Simulation summary

the product complex of the gas-phase ligand exchange GaF3 + Al(C2H5)3 → Ga(C2H5)F2 + Al(C2H5)2F, singlet
functional: ωB97X-D3(BJ)
Al–F distance (bond formed in the reaction): 1.83 Å
Al–F Mayer BO (bond made in the reaction): 0.58

SrPtSb [P-6m2], r2SCAN-relaxed structure
functional: LAK + Boltzmann transport with a constant relaxation time
remark: the same calculation in r2SCAN missed its lab check on Hall coefficients for a constant mean free path; without dispersion, so weakly bound layers or chains may lie too far apart; so anisotropic that a polycrystal's value can lie far from the mean
295 K ordinary Hall coeff. (low field, B along a, − for electrons, + for holes): 2.14 ×10⁻¹⁰ m³/C
low-field ordinary RH (295 K, H ∥ c): 6.61 ×10⁻¹⁰ m³/C
ordinary RH at 295 K (low-field limit, directional average, negative if electron-like): 3.63 ×10⁻¹⁰ m³/C